First-principles data

| Crystal | Symmetry | Case | Method | Remark | Result |
|---|---|---|---|---|---|
| cubic RuSi | Pm-3m, no. 221 | one O atom captured by the Ru monovacancy | RPBE on rescaled r²SCAN geometries | not checked against measurements | base-10 logarithm of the number of vacancies per host atom needed to bind half of the oxygen atoms at 100 °C -33.2; base-10 logarithm of the number of vacancies per host atom needed to bind half of the oxygen atoms at 400 °C -18.6; base-10 logarithm of the number of vacancies per host atom needed to bind half of the oxygen atoms at 800 °C -11.9 |
| aluminum-doped HfO₂/SiO₂ on (001) silicon | - | Al atom (bonded to 4 O at 1.73 to 1.82 Å; 0.9 Å into the amorphous HfO2 from the SiO2/HfO2 interface nearest the channel's lower face) in a stack | HSE06 | one small model of the interface | q_Al (IAO, ground state) 1.32 e |
| isolated Br⁰–Ir⁰ atom pair | - | lowest-energy state found, with respect to the isolated atoms | scalar-relativistic PBE0 | not checked against measurements | two-body interaction energy at 0.8 Å separation 562.3 eV; two-body interaction energy at 0.9 Å separation 346.6 eV; two-body interaction energy at 1 Å separation 215.8 eV |
| gas-phase DI process e⁻ + ScCl₃(CO) → 2e⁻ + ScCl₃⁺ + CO | - | - | B2GP-PLYP-D3(BJ)//ωB97X-D3(BJ) | not checked against measurements | thermochemical onset at 0 K 11.68 eV |
| ZrO₂:(Ga,Ta) in the polar Pca2₁ phase, on 6.25% and 6.25% of cation sites respectively | - | zero stress, single Zr₂₈Ga₂Ta₂O₆₄ SQS, homogeneous polarization switching via the tetragonal phase | r²SCAN+rVV10 | - | average volume per cation in the transition-state structure 33.76 Å³; calculated band-gap energy (at the transition state) 4.28 eV |
| amorphous mixed oxide of indium, gallium and zinc in the atomic proportions 3:1:1 | - | O atom (neighbours Ga at 1.81 Å (which has 4 O), In at 2.07 Å (5 O), In at 2.14 Å (6 O)), pristine, quenched model 2, 1 eV broadening, energies calibrated against the measured ZnO peak | r²SCAN with a full core hole | such values missed their lab check; a learned potential made the glass | photon energy at which the O K-edge absorption cross section first reaches 0.25 Mb 532.16 eV; normalized first moment of the O K-edge XAS spectrum over 528–548 eV 538.58 eV; 1st peak energy in O K-XANES (of 3 peaks) 534.0 eV; energy position of oxygen K-edge XANES peak 2 of 3 536.3 eV; O K-edge XANES peak position (peak 3 of 3) 544.2 eV |
| H interstitial near the amorphous Hf₀.₅Zr₀.₅O₂/amorphous SiO₂ interface | - | on the a-SiO₂ side, 1.3 Å from interface 1, bonds: 1 O at charge +1, 1 Si at charge -1 | HSE06 | one site in one model; its depth differs with its charge | net spin moment, q = -1 0.00 Bohr magnetons; nearest-neighbor distance of the H atom, to Si, charge state -1 1.434 Å; IAO charge on the hydrogen atom (q = -1) -0.15 e |
| InGaZnO₄ (amorphous, quench rate = 270 K/ps) | - | Ga atom (bonded to 4 O; 3.95 Å from the defect) at an O vacancy (charge +2; the missing O was bonded to 1 In, 2 Ga and 1 Zn; nearest metals Ga at 2.1 Å, In at 2.2 Å, Ga at 2.3 Å, Zn at 2.4 Å and Ga at 3.6 Å) | LAK on r²SCAN geometries | such values missed their lab check; a learned potential made the glass | ⁷¹Ga quadrupolar coupling constant C_Q -9.9 MHz |
| 2H-WSe₂ | P6₃/mmc, no. 194 | Au at the W position (Au_W) | HSE06 | - | distance between Au and its nearest neighbor Se in the +1 charge state 2.46 Å; Au off-site displacement, q = +1 0.55 Å; distance between Au and its nearest neighbor Se in the 0 charge state 2.46 Å; Au off-site displacement, q = 0 0.59 Å; distance between Au and its nearest neighbor Se in the -1 charge state 2.46 Å; Au off-site displacement, q = -1 0.61 Å |
| gaseous SeO2 | - | name: selenium dioxide | PBE0-D3(BJ)//ωB97X-D3(BJ) | this method's mean absolute error is over its lab check's limit | adiabatic electron affinity (AEA) 1.99 eV |
| adsorbed layer of OH on Si-terminated TaSi₂(10-12) | - | surface cell area 1.53 nm² | RPBE//rev-vdW-DF2 | not checked against measurements | average formation energy per adsorbate at a coverage of 0.7 nm⁻², relative to gas-phase H₂O and H₂ -0.73 eV; average formation energy per adsorbate at a coverage of 2.0 nm⁻², relative to gas-phase H₂O and H₂ -0.74 eV |
| Cu₂O(100) (native Cu oxide model, 5.6 bridging OH/nm²) vs. a-SiO₂ (4.1 OH/nm²) | - | initial uptake of MoCl5 after the inhibitor trimethoxy(propyl)silane (100 Pa; a layer with a one-molecule gap in each cell wherever it stays), precursor pressure of 10 Pa | transition-state theory on r²SCAN+rVV10 (no better than guessing on published processes) | this method missed its lab check on sticking probabilities; first steps on ideal surfaces, not a film's selectivity; one patch of a glass that a learned potential made; the slab has a lower form; this approach missed its lab check on selectivity; uptake on SiO2 may be too low; uptake on oxidised Cu may be too high | log10 of the uptake rate on oxidised Cu over that on SiO₂ at 250 °C 1.0; log10 of the uptake rate on oxidised Cu over that on SiO₂ at 400 °C 1.8; log10 of the uptake rate on oxidised Cu over that on SiO₂ at 550 °C 2.2 |